Computed values

Within r²SCAN+rVV10, the band of the skeletal bend at O bonded to C and Hf (mixed with the skeletal bend at Hf bonded to five O; rock of CH3 bonded to C; 2 modes per cell) at the reacting site after the step O-H* + Hf(OEt)4 → O-Hf(OEt)3* + EtOH on low-cristobalite SiO2(101) (single-silanol coverage: 4.9 nm⁻²) (cell area 1.6 nm²) (remark: not checked against measurements; the product may have lower forms) is found to have an infrared intensity I_⊥ (per cell, field perpendicular to the surface plane) of 21 km/mol.
The band of the rock of NH2 bonded to Si (mixed with the wag of NH2 bonded to Hf and Si; the higher in wavenumber of 2 such; 2 modes per cell) at the reacting site after the step N-H* + HfBr4 → N-HfBr3* + HBr on β-Si3N4(0001) with 6.0 NH2 and 6.0 NH per nm² (1.5 nm² cell) was studied in PBEsol (remark: not checked against measurements; the product may have lower forms), where its infrared intensity I_⊥ (per cell, field perpendicular to the surface plane) equals 6.2 km/mol.
Within PBEsol, the band of the Si-O stretch of OH bonded to Si (mixed with the motion of the slab's own bonds; 4 modes per cell) on fully passivated Si(100)-2×1 with one OH on each dimer atom along one side of the row and one H on each along the other (cell area 1.2 nm²) (remark: not checked against measurements; rough, from few k-points) is found to have an infrared intensity per cell, sum of the two in-plane polarizations of 310 km/mol.
Within r²SCAN+rVV10, the band of the O-H stretch of hydrogen-bonded OH bonded to two Zn (the higher in wavenumber of 2 such; one mode per cell) at the reacting site after the step O-MoO2Cl* + H2O → O-MoO2(OH)* + HCl (earlier: MoO2Cl2 binds at O-H and loses Cl as HCl) on amorphous InGaZnO4 with 6.9 OH per nm² (1.2 nm² cell) (remark: not checked against measurements; one small patch, and a learned potential made the glass; the product may have lower forms) is found to have an infrared intensity I_⊥ (per cell, field perpendicular to the surface plane) of 29 km/mol.